B3N2P (C222), neutral N(P) center, 24-atom cell, from the pure elements by r2SCAN+D4 -> formation energy -2.61 eV
ZrTi3Ta6Si8 (P1) by PBEsol -> electronic DOS in a window of about ±0.4 eV centered on the Fermi energy 0.417 states/eV per atom, energy relative to the composition-weighted average of Ti2Ta3Si4 and Zr2Ta3Si4 in their P21/c forms 2.862 meV per atom
TaWSi, (010) surface slab, about 9 Å thick ({100} on the underlying tetragonal axes), with Nb for the outermost Ta by PBEsol -> mean NN distance 2.533 Å, z_max − z_min of the atomic positions 7.638 Å, substituent–host nearest-neighbor distance in the film 2.557 Å
SrCuO2 (Cmcm), Re(Cu) center, 1 in 8 by PBEsol -> substitutional energy 0.79 eV
Pd2Bi (P-62m) by r2SCAN+SOC (remark: doubtful: it includes the strain energy of another functional's geometry) -> formation energy from the elements -0.13 eV/atom
Ba2CuSi2O7 (P-42_1m), S(O) center (site 1 of 3), 1 in 28 by r²SCAN -> substitutional energy 4.39 eV
FeCoPt2 (Cm), (010) face, 8.0 Å film by HSE06 -> magnetization M 1.57 μB/atom
YV6Sn6 (P6/mmm), Bi(Sn) center (6-fold site), 1 in 18 by LDA (remark: doubtful: it includes the strain energy of another functional's geometry) -> substitutional energy 0.70 eV
AgTeI (C2/m) by TM (remark: doubtful: it includes the strain energy of another functional's geometry) -> formation energy from the elements -0.19 eV/atom
V5Co (Cmmm), (010) face, 12.2 Å film by r²SCAN -> electronic DOS in a window of about ±0.2 eV centered on the Fermi energy 1.226 states/eV per atom
ZrNH (P4/nmm) by B1WC -> median optical transition energy 6.096 eV
CaMg2Cu2 (I4/mmm), neutral Cu interstitial, 25-atom cell, from the pure elements by optB88-vdW (remark: doubtful: it includes the strain energy of another functional's geometry) -> formation energy 1.17 eV
WFePt2 (P4/mmm), Mo substituting for W, 1 in 8 by r²SCAN -> electronic DOS in a window of about ±0.4 eV centered on the Fermi energy 0.531 states/eV per atom, spin polarization near EF -26.02 %, net μ_spin per cell 28.07 μB, maximum atom-resolved spin moment 3.210 μB
VMoMnFeAl (R3m), (11-20) face, 8.1 Å film by HISS (remark: doubtful: it includes the strain energy of another functional's geometry) -> E_surf 3.14 J/m^2
Pt2Te3 (R-3m) by optB88-vdW -> electronic DOS in a window of about ±0.4 eV centered on the Fermi energy 0.320 states/eV per atom
NbTe2Se (Pm) by r2SCAN+D3(BJ) -> atomic volume 25.6 Å^3/atom
Y2PtZn3 (Pmm2), neutral V(Zn) center (next to 2 Pt and 1 Zn), 24-atom cell, from the pure elements by HSE06 (remark: doubtful: it includes the strain energy of another functional's geometry) -> formation energy 1.22 eV
KAgZrF6 (P312) by HSEsol -> theoretical widest DOS gap near the Fermi level EF 5.412 eV, theoretical highest occupied to lowest unoccupied eigenvalue gap 5.412 eV
Sc2Zn2O5 (P-3m1), (10-10) face, 11.0 Å film by r2SCAN+D3(BJ)-ATM -> CBM depth below vacuum 3.35 eV
MgHgSeTe (Pmm2), Sb(Te) center, 1 in 8 by r²SCAN -> lattice parameter a 4.455 Å, cell parameter along the b axis 4.452 Å, lattice parameter c 6.272 Å, average of the 4 shortest interatomic distances from the doping site 2.747 Å, volumetric strain based on volume per atom 0.037 %
CaCo2BP (I4mm), (100) surface, 3.6 Å film by HSE06 -> WF 3.28 eV
MgMnAu2 (P4/mmm) by HSE06 -> electronic DOS in a window of about ±0.2 eV centered on the Fermi energy 0.275 states/eV per atom, spin polarization near EF -18.35 %, maximum atom-resolved spin moment 4.425 μB
Ba2HfO4 (I4/mmm) by ωB97X -> theoretical electronic band gap 9.74 eV
Sc6AsS5 (C2/m), Ti(Sc) center (site 2 of 2), 16.7% Ti by r2SCAN+D3(BJ) -> electronic DOS in a window of about ±0.4 eV centered on the Fermi energy 0.447 states/eV per atom